First-principles data

## film of YGe(001) [Cmcm] on GaN(10-10) [P63mc]
r2SCAN+rVV10 results
remark: this method failed a lab check: work of separation
work of separation: 2.44 J/m²

## Fm-3m Na2Te(110) on P63mc AlN(10-10)
r2SCAN+rVV10 results
work of separation: 1.23 J/m²
shortest distance across: 2.34 Å
interface dipole: -0.83 eV

## film of W2C(010) [Pbcn] on Nb(110) [Im-3m]
r2SCAN+rVV10 results
work of separation: 5.43 J/m²
shortest distance across: 2.21 Å
contact potential: 0.08 eV

## Au(111) on SiO2(100) (rutile structure)
r2SCAN+rVV10 results
remark: this method failed a lab check: a work of adhesion's change between two substrates
work of separation: 0.37 J/m²
work of adhesion (at most twice the metal's surface energy): 0.37 J/m²
contact angle: 134 degrees
measured: Au on SiO2: work of adhesion = 0.246 J/m² (1373 K, liquid metal, in high vacuum, sessile drop)

## film of NiSi(011) [Pnma] on Ta2Si(101) [I4/mcm]
r2SCAN+rVV10 results
work of separation: 3.70 J/m²
shortest distance across: 2.28 Å
contact potential: 0.71 eV

## film of LaAlO3(110) [Pm-3m] on Bi4Si3O12(110) [I-43d]
r2SCAN+rVV10 results
work of separation: 1.36 J/m²
shortest distance across: 1.88 Å
interface dipole: 0.80 eV

## Pmmn CuTe(001) on C2/c Y2SiO5(11-1)
r2SCAN+rVV10 results
remark: this method failed a lab check: work of separation
work of separation: 0.42 J/m²

## R-3m Cs2O(0001) on Pm-3m CsCl(110)
r2SCAN+rVV10 results
work of separation: 0.20 J/m²
shortest distance across: 3.73 Å
interface dipole: 0.26 eV